HSE06 on r2SCAN geometries gives an In atom (neighbours O at 2.00, 2.05 and 2.23 Å; nearest metal In at 3.07 Å; 2.52 Å from the defect) with the most spin in its sphere at an O vacancy holding one H (charge 0; as H on metal; the missing O was bonded to 1 In and 3 Zn; nearest metals Zn at 1.9 Å, Zn at 2.1 Å, Zn at 2.3 Å, In at 2.5 Å and Ga at 3.7 Å) in a-InGaZnO4 model prepared by cooling at 270 K/ps (remark: not checked against measurements; a learned potential made the glass; the structure isn't a minimum in HSE06; this method's Ga and In couplings were 30 to 70% too small in two measured radicals; the isotropic part lacks core polarization; this form is never the stable one in HSE06) a ¹¹⁵In isotropic hyperfine coupling constant of 5482 MHz, a principal hyperfine parameter A_ii of ¹¹⁵In (smallest in magnitude) of 5372 MHz, a principal ¹¹⁵In hyperfine coupling constant of intermediate magnitude of 5377 MHz and a principal value of A(¹¹⁵In) with the largest magnitude of 5696 MHz. HSE06 on r2SCAN geometries gives the metal with the most spin at an O vacancy holding one H (charge 0; with one electron trapped on metals) in In-Ga-Zn oxide (amorphous, 1:3:2 metal atomic ratio) (remark: not checked against measurements; a learned potential made the glass; this method's Ga and In couplings were 30 to 70% too small in two measured radicals; the isotropic part lacks core polarization; such forms are almost never the stable ones) a ¹¹⁵In A_iso, averaged over the 4 sites where that atom is In of 4775 MHz, a minimum ¹¹⁵In a_iso across the 4 sites where that metal is indium of 2916 MHz, an isotropic ¹¹⁵In HFCC (maximum over 4 sites with In as that atom) of 6759 MHz and a ¹¹⁵In isotropic hyperfine constant a_iso, 1σ over 4 sites where that metal is In of 1571 MHz.